Crystal & Symmetry & Functional & Bulk modulus B [GPa] \\
\hline
YCuSb & P6$_{3}$/mmc & r2SCAN meta-GGA & 81 \\
CoScAlO$_{4}$ & P2/m & r2SCAN+U & 188 \\
KReO$_{3}$ & Cmmm & r2SCAN meta-GGA & 125 \\
Rh$_{5}$InAs$_{2}$ & Pbam & r2SCAN+rVV10 & 138 \\